Calculated properties

titanic sulfate (Ti(SO4)2) [R3] by r2SCAN shifted to the HSE06 gap → refractive index at long wavelengths 1.83, electronic permittivity 3.33, refractive index at 589 nm 1.89, birefringence at long wavelengths 0.004, birefringence at 589 nm 0.003, Abbe number 16
ThH2Br2 [R-3m] by r2SCAN+rVV10 shifted to the HSE06 gap → refractive index at long wavelengths 2.19, electronic permittivity 4.81, refractive index at 589 nm 2.28, birefringence at long wavelengths 0.080, birefringence at 589 nm 0.092, Abbe number 20